Calculated properties

According to PET-OMAD-S (machine-learned potential), YTi2Ge4 in Immm has a cell volume per atom of 17.8 Å³/atom.
At the TM level, SrPt2O6 in No. 162 shows a cell volume per atom of 14.1 Å³/atom.
At the SevenNet-0 (machine-learned potential) level, ScNbO4 in I41/a shows an energy relative to the P-4m2 phase of -99.55 meV per atom.
At the HSE06+D3(BJ) level, PtSSe in No. 160 (R3m order with 12% unlike pairs) (remark: doubtful: it includes the strain energy of another functional's geometry) shows an energy per atom referenced to the R-3m-ordered phase with 25% unlike pairs of 3.552 meV per atom.
According to r²SCAN, Cs2CuAuCl2Br4 in No. 139 (-3% uniaxial strain along [100]) has a calculated band gap Eg of 0.45 eV.
According to PBEsol, LiUO3 in No. 167 has a lowest zone-center optical phonon frequency (negative if imaginary) of -70.90 cm⁻¹.
At the GFN1-xTB (tight binding) level, Al4NP2As in No. 25 (remark: without LO-TO splitting) shows an ω_max(Γ) of 436 cm⁻¹.
At the HSE06 level, Cs2YScSe4 in No. 164 shows a density of 4.822 g/cm3, an average nearest-neighbor distance ⟨dNN⟩ of 3.009 Å, an a-axis lattice constant of 4.146 Å, a lattice parameter c of 16.55 Å and a mean Se-site bond distance (CN = 3) of 2.826 Å.
According to MACE-MPA-0 (machine-learned potential), AgCu2GaTe4 in I-42m (+2% biaxial strain in the (001) plane, other dimensions held) has a strain-induced change in total energy of 6.408 meV per atom and an average of the two in-plane principal stresses (tension taken as positive) of 1.711 GPa.
At the HSE06 level, Nb2Mo2CN2 in No. 44 shows an enthalpy of formation of -0.56 eV/atom.
At the PBEsol+DMFT level, MnRh2WO8 in No. 65 (-1.2% biaxial strain in the (100) plane) shows a largest long-lived d-shell local moment in the paramagnetic state of 2.984 μ_B and a largest instantaneous d-shell magnetic moment of 3.158 μ_B.
At the PBEsol level, Ga4Al2As3Sb3 in P3m1 (+3% biaxial strain in the (0001) plane, other dimensions held) shows a strain-induced change in total energy of 18.94 meV per atom and an average of the two in-plane principal stresses (tension taken as positive) of 3.755 GPa.
According to HSE06, Mg4Pt3Hg in No. 123 has a density of states N(E) averaged over approximately EF ± 0.2 eV of 0.203 states/eV per atom.
At the LDA level, Cs2MgCdAg2S4 in No. 21 shows a cell volume per atom of 25.3 Å³/atom.
At the r²SCAN level, ZrTi2PdNi3P4 in No. 6 (-1.5% biaxial strain in the (001) plane) shows a d_max from Zr to its first coordination shell of 2.944 Å and a strain perpendicular to the (001) plane of 1.214 %.
According to r²SCAN, Sn4SeS3 in Pm (-3.6% biaxial strain in the (010) plane) has a cell volume per atom of 24.5 Å³/atom.
At the rev-vdW-DF2 level, Cu2VSeO3 in Cm shows a reflectance R at λ = 589 nm of 25.06 %, an index of refraction n for 589 nm light of 2.653, an absorption index k at 589 nm of 0.903, an index of refraction n for 193 nm light of 1.759 and an absorption index k at 193 nm of 1.224.
At the PBEsol level, ZnPb4SeTe4 in No. 44 shows a cell volume per atom of 40.3 Å³/atom.
According to PBEsol, In4NSb3 in I222 (at 2 GPa) has an a-axis lattice constant of 3.266 Å, a lattice parameter b of 7.634 Å, a lattice parameter c of 14.63 Å, a density of 7.637 g/cm3, an average nearest-neighbor distance ⟨dNN⟩ of 2.506 Å and a minimum first-shell distance around Sb of 2.912 Å.
At the r²SCAN+D3(BJ) level, C6H4ClNO in No. 4 (at 1 GPa) (remark: doubtful) shows a volume change of -9.953 %.
At the r²SCAN level, SrMgSn2O6 in No. 146 (on the lattice of MgCdSn2O6) shows a me* of 0.34 m_0.
According to HSE06, Cr4SnS8 in No. 216 (spins tetrahedral) has a total magnetic moment per atom of 0.00 μB/atom.
At the evGW0@r²SCAN level, Y6ScInN8 in No. 10 (-1.6% uniaxial strain along [100]) shows a calculated band gap Eg of 1.07 eV.
According to PET-OMat-S (machine-learned potential), CeRuCo in No. 74 has a GH of 11.88 GPa, a modulus of elasticity (Hill average) of 34.59 GPa, a Poisson's ratio νH in the Hill approximation of 0.455, a polycrystalline longitudinal elastic wave velocity vl of 3.778 km s⁻¹, a vt (polycrystal) of 1.083 km s⁻¹ and a ΘD (elastic) of 144.7 K.